First-principles data

Crystal & Symmetry & System & Functional & Remark & Result & experiment \\
\hline
Co$_2$OS & R3m & - & PBE & - & volume 11.2 Å³ per atom & - \\
SrI2 & Pnma & +0.75% uniaxial strain along [100] & PET-MAD-S 1.6 (machine-learned potential) & - & E$_{strain}$ 0.170 meV/atom; axial stress under uniaxial loading (tensile positive) 0.164 GPa & - \\
GeSnO$_3$ & Pm$\bar{3}$m & at the lattice parameters of GeTiO$_3$ & PBE & - & compression modulus 248 GPa & - \\
Rb2AgMnF6 & Fm-3m & - & PBE+U & - & volume 16.7 Å³ per atom & - \\
MoTiSi$_4$ & P2$_1$/m & - & r²SCAN & - & density of states within about 0.4 eV of the Fermi energy 0.403 states/eV per atom & - \\
MoTi$_2$N$_3$ & I4/mmm & 12 GPa & PBEsol & - & density of states within about 0.2 eV of the Fermi energy 0.501 states/eV per atom & - \\
gamma-Mg$_2$GeO$_4$ & - & - & HSE06@PBE & - & calculated band gap 5.14 eV & Mg2GeO4 (spinel, Fd-3m): optical gap 5.1 eV (film, spectroscopic ellipsometry) \\
ZrBaO$_2$Se & P4/mmm & 2.5 GPa & r²SCAN & without LO-TO splitting & highest Γ-point phonon frequency 346 cm^-1 & - \\
spinel CdIn2Se4 & Fd-3m & +0.8% uniaxial strain along [111] & PBE & - & E$_{strain}$ 0.318 meV/atom; axial stress under uniaxial loading (tensile positive) 0.525 GPa & - \\
InNa$_5$Se$_2$S$_2$ & P2$_1$ & uniaxial [001] strain of -1% & PBEsol & - & directionally averaged hole effective mass (harmonic mean) 0.560 m_0; E$_{strain}$ 0.171 meV/atom; axial stress under uniaxial loading (tensile positive) -0.204 GPa & - \\
Ga3AlP3As & R3m & +3% biaxial strain in the (0001) plane & GFN1-xTB (tight binding) & - & E$_{strain}$ 16.96 meV/atom; mean in-plane normal stress in the tension-positive convention 3.856 GPa & - \\
AgK$_2$Cl$_3$ & P$\bar{3}$m1 & - & PBEsol & - & volume 26.2 Å³ per atom & - \\